diffusion Monte Carlo on cohesion (with LDA's fixed nodes) run on strontium aluminate (P6_3) finished: E_coh (DMC) = 6.19 eV per atom
diffusion Monte Carlo on cohesion (with LDA's fixed nodes) run on cesium selenide (P4_2/mnm) finished: E_coh (DMC) = 2.52 eV per atom; vs observed: Cs2Se (phase not stated): cohesive energy = 2.85 eV per atom (heats of formation)
diffusion Monte Carlo on cohesion (with LDA's fixed nodes) run on strontium bromide (P4_2/mnm) finished: E_coh (DMC) = 3.94 eV per atom; vs observed: SrBr2 (P4/n): cohesive energy = 263.6 kcal/mol
diffusion Monte Carlo on cohesion (with LDA's fixed nodes) run on SiBI7 (R3) finished: E_coh (DMC) = 2.52 eV per atom
diffusion Monte Carlo on cohesion (with LDA's fixed nodes) run on α-strontium phosphate finished: E_coh (DMC) = 5.83 eV per atom
diffusion Monte Carlo on cohesion (with LDA's fixed nodes) run on MgB2C2 (Pnnm) finished: E_coh (DMC) = 5.95 eV per atom
diffusion Monte Carlo on cohesion (with LDA's fixed nodes) run on orthorhombic dicalcium silicide finished: E_coh (DMC) = 3.26 eV per atom
diffusion Monte Carlo on cohesion (with LDA's fixed nodes) run on hexaiododisilane (R-3) finished: E_coh (DMC) = 2.57 eV per atom